Simulation summary

- titanium monoaluminide (space group No. 123), P bound to the Al vacancy, 8 Ti and 4 Al around P, counting Al vacancy formation relative to pure Al, P supplied by PH₃ with loss of H₂: r²SCAN+rVV10 on rescaled r²SCAN geometries (remark: not checked against measurements; run without spin, though r2SCAN would give the crystal moments) dissolution energy neglecting zero-point vibrations -0.70 eV, ZPE-corrected solution energy (ZPE from r2SCAN) -0.91 eV
- Br loss from MoO₂Br₂* to give MoO₂Br* and Br* on the Si-terminated (10-11) facet of hexagonal-phase MoSi₂: RPBE//rev-vdW-DF2 (remark: the top lies below the separated reactants or products) forward activation barrier from the adsorbed reactant -0.02 eV, apparent activation energy relative to the gas-phase reactant -1.62 eV
- cubic indium sesquioxide, iron in an interstitial position, charge state +2, 4 unpaired electrons, free-carrier scattering neglected, defect concentration 1 × 10²⁰ cm⁻³: r²SCAN + T-matrix and Boltzmann transport (remark: this method missed its lab check on dopants that give free carriers; the defect's scattering is probably a little low; leaves out scattering by the defect's spin or reorientation; may not be converged in the phonon mesh; rough, as an atom is too loosely held to be harmonic) phonon thermal conductivity kph at 300 K for a Casimir length of 20 nm 3.04 W m-1 K-1, phonon thermal conductivity kph at 300 K for a Casimir length of 100 nm 4.26 W m-1 K-1, phonon thermal conductivity kph at 300 K for a Casimir length of 1000 nm 6.20 W m-1 K-1
- the second transition state in the aqueous oxidation of the Si-H bond of SiHF2-H by peracetic acid, 3 further explicit waters, etchant at 1 mol/L, multistep oxidation; at this point: H-O forms, Si-H breaks, O-O breaks and H transfer: ωB97M-V/SMD//B3LYP-D4 Wiberg index of the scissile Si–H bond to the leaving group 0.56, intrinsic atomic orbital partial charge on the central silicon atom 1.54 e, IAO partial charge of the leaving hydrogen atom -0.18 e
- amorphous Ta₂O₅ film surface with an areal OH density of 4.7/nm², reaction [C6H5N]H* + Ru(EtCp)2 → [C6H5N]Ru(EtCp)* + EtCpH (Ru(EtCp)2 = bis(ethylcyclopentadienyl)ruthenium) at a full inhibitor layer of aniline (bound by aniline + OH* → C6H6N* + H2O; 3.9 per nm²), less one molecule per cell,, lateral cell area 1.27 nm², under 10 Pa of gas: transition-state theory on rev-vdW-DF2//r²SCAN+rVV10 (remark: not checked against measurements; crowded by its periodic images; one patch of a glass that a learned potential made; the slab has a lower form; with estimated vibrations) log10 of the net rate per site in s⁻¹ at 150 °C, for this reaction in the absence of competing ones -27.8, log10 of the net rate per site in s⁻¹ at 250 °C, for this reaction in the absence of competing ones -23.0, log10 of the net rate per site in s⁻¹ at 350 °C, for this reaction in the absence of competing ones -19.6
- isolated neutral Sc–Cs atom pair, lowest electronic state found, relative to the separated-atom limit: scalar-relativistic r²SCAN (remark: not checked against measurements) potential energy of interaction with the atoms 0.6 Å apart 1073.5 eV, potential energy of interaction with the atoms 0.7 Å apart 640.9 eV, potential energy of interaction with the atoms 0.8 Å apart 411.2 eV, potential energy of interaction with the atoms 0.9 Å apart 276.9 eV, potential energy of interaction with the atoms 1 Å apart 189.6 eV, potential energy of interaction with the atoms 1.1 Å apart 128.7 eV
- perovskite CaTiO3 with 4 La for Ca and 4 Ga for Ti in 8 formula units, one quasi-random cell, stress-free, space group P1: r²SCAN+rVV10 (remark: not checked against measurements) O character of the VBM 0.93, Ti character of the CBM 0.86, O character of the CBM 0.10
- Σ31 (7-32)[11-2] symmetric tilt grain boundary in CsCl-type IrAl: RPBE (remark: not checked against measurements) specific grain boundary energy 1.333 J/m²
- unsupported 5-cation-layer ZrO₂ (101) slab cleaved from the tetragonal P42/nmc phase, planes indexed in a 3.6 Å × 3.6 Å × 5.2 Å cell, 3 O → 2 N exchanges at a coverage of 1 per 45 Å² cell on each face: one-shot HSE06 on r²SCAN+rVV10 orbitals and geometries (remark: not checked against measurements; it may have no barrier to the lower form; only metastable) γ_surf (mean of both faces, relative to the crystal and free NH3 and H2O at 0 K) 2.68 J/m², ΔE vs. bulk m-phase (P21/c) and free NH₃ and H₂O at 0 K 858.3 meV per cation, oxygen-to-nitrogen exchange reaction energy of the bare film with NH₃, evolving H₂O, per 3 O replaced by 2 N (negative when favoured) 4.325 eV, ionization potential change ΔI compared with the bare slab (bulk valence band top to vacuum level, both faces averaged) -0.48 eV
- non-crystalline InGaZnO₄, Ga atom (with a share of the trapped electrons; neighbours O at 1.87, 1.90 and 1.93 Å; nearest metal Zn at 2.62 Å; 1.82 Å from the defect) at an O vacancy (charge 0; the missing O was bonded to 1 Ga and 3 Zn; nearest metals Zn at 1.7 Å, Zn at 1.8 Å, Ga at 1.8 Å, Zn at 2.6 Å and In at 3.4 Å): HSE06 ΔSCF on r²SCAN geometries (remark: not checked against measurements; a learned potential made the glass) Ga 2p core-level shift (CLS) from the mean Ga binding energy in the pristine film -0.24 eV
- zinc-blende AlP (space group F-43m), Zr on Al's site, charge +1, no free-carrier scattering: HSE06 (partly with r²SCAN force constants) + T-matrix and Boltzmann transport (remark: the same calculation in r2SCAN missed its lab check on dopants that give free carriers; the defect's scattering is probably a little low; from a small supercell, whose images affect the defect strongly) number density of defects degrading the 300 K lattice thermal conductivity by 10% 2.6e+18 cm^-3, number density of defects degrading the 300 K lattice thermal conductivity by 50% 5.9e+19 cm^-3
- dissociation of gaseous GeF₂Br⁺ into GeFBr and F⁺: ωB97M-V//ωB97X-D3(BJ) (remark: not checked against measurements) E_diss at 0 K 11.29 eV